At the LDA level, MgCN2 [R-3m, no. 166] shows a calculated band gap of 3.7 eV. According to GGA-PBEsol, rock-salt KCl [Fm-3m] has a calculated band gap of 5.1 eV. In experiments on it, the band gap is 8.5 eV (NaCl structure, approximate value).